DFT results

[r2SCAN] S in place of Co at the Σ3 (112)[11̄0] symmetric tilt boundary of CaF2-structure CoSi₂, solute on the Co site 3.2 Å away from the interface plane, boundary area of 1.04 nm² per solute atom (remark: not checked against measurements): energy change on moving the solute from a substitutional site in bulk CoSi₂ to the segregation site = 0.82 eV